Ni2ZnGa [P4/mmm]
functional: r2SCAN
ρλ figure of merit along the worst transport axis: 8.23 ×10⁻¹⁶ Ω m²

monoclinic Ba4ScU3O12 [C2/m]
functional: HSE06
largest magnitude of the magnetisation integrated over one U-centred atomic sphere: 1.64 Bohr magnetons

tetragonal Ba2In4Ga3Ge [P-4m2]
functional: r2SCAN
interband contribution to ε_2 at 0.5 eV: 40
interband contribution to ε_2 at 0.75 eV: 32
interband contribution to ε_2 at 1 eV: 26
interband contribution to ε_2 at 1.25 eV: 28
interband contribution to ε_2 at 1.5 eV: 28
interband contribution to ε_2 at 2 eV: 24

orthorhombic CaAuZn2 [Cmcm]
functional: r2SCAN
average Bader charge of Ca: 1.42 e
average Bader charge of Au: -1.27 e
average Bader charge of Zn: -0.08 e

orthorhombic CaV2O5 [Pmmn]
functional: r²SCAN+U
splitting between the top valence band and the next same-spin band: 0.00 eV

EuVO4 [I41/a]
functional: HSE06
calculated bandgap energy: 3.0 eV

orthorhombic SrSe2 [Pnma]
functional: r²SCAN+rVV10
dE_g/dP: 25.2 meV/GPa
calculated band-gap deformation potential dE_g/d ln V: -1.31 eV
calculated a_V (lowest direct gap): -1.11 eV
incompressibility K: 52.0 GPa

orthorhombic K3NbO2S2 [Fmm2]
functional: r²SCAN+rVV10
calculated bandgap energy: 3.4 eV

monoclinic tin tetrabromide [P2_1/c]
functional: r²SCAN+rVV10
dE_g/dP: -202 meV/GPa
calculated band-gap deformation potential dE_g/d ln V: 1.69 eV
calculated a_V (lowest direct gap): 1.69 eV
incompressibility K: 8.4 GPa

rhombohedral LaNb6Sn5 [R-3m], Sn-119 Moessbauer spectrometry
functional: r2SCAN
mean isomer shift δ with respect to CaSnO3 or SnO2: 1.75 mm/s

trigonal Ti10Ga6N [P-31m]
functional: r2SCAN
avg. Bader vol. (Ti): 11.7 Å³
avg. Bader vol. (Ga): 22.1 Å³
avg. Bader vol. (N): 12.2 Å³

monoclinic Zr2Mn7 [Cm]
functional: r2SCAN
J_s: 0.43 T
spin polarization at the Fermi level: 14 %